Q: What does r2SCAN give for the (0 1 0) facet of Pd$_{7}$In$_{5}$ (C2/m, monoclinic)?
A: The work function is 4.51 eV.

Task: estimate the r2SCAN result for the (1 1 2) facet of Ni$_{3}$Pt$_{4}$Al (I4/mmm, tetragonal).
Answer: work function 4.71 eV

Q: What does r2SCAN give for the (10-12) facet of Co$_{3}$Si$_{2}$ (P-3m1, trigonal) (treated as non-magnetic)?
A: The work function is 4.88 eV.

Q: What does r2SCAN give for the (1 0 0) facet of milotaite (PdSbSe)?
A: The work function is 4.89 eV.

Task: estimate the r2SCAN result for the (1 1 0) facet of Nb$_{4}$W$_{5}$ (I4/mmm, tetragonal).
Answer: work function 4.66 eV

Q: What does r2SCAN give for the (130) surface of Ti2ZnGa3 (Cmmm)?
A: The work function is 4.29 eV.

Task: estimate the r2SCAN result for the (210) surface of Co2MnSn (Fm-3m).
Answer: work function 4.22 eV

Task: estimate the r2SCAN result for the (11-20) facet of Hf$_{2}$AuAl$_{3}$ (R-3m, rhombohedral).
Answer: work function 4.37 eV